Calculated properties

Within ωB97M-V//r2SCAN+rVV10, GeH4 adsorbed on methylated amorphous SiO2 (a model of SiOCH), with 2.8 Si-CH3 and 1.4 OH per nm² (1.45 nm² cell) (remark: not checked against measurements; one patch of a glass that a learned potential made; the slab may have a lower form) is found to have a molecular adsorption energy (negative if bound) of -0.33 eV.